Computed values

InAlTe3 [Cc] by full matrix elements in PBEsol, on HSE06's bands -> electron mobility from full matrix elements 51 cm²/(V s), hole mobility from full matrix elements 110 cm²/(V s)
CsAgO [I4/mmm] by HSE06 -> computed band gap 2.76 eV
CaTi2SnO6 [Amm2] by HSE06 -> computed least direct gap 2.87 eV, computed band gap with spin-orbit coupling 2.87 eV
C2F6 [C2/m] by rev-vdW-DF2 -> computed band gap 8.65 eV